First-principles data

YScGe2 (Amm2) was studied in HSE06, where its lowest optical-branch frequency at the BZ center (negative for an imaginary mode) equals 114.2 cm^-1.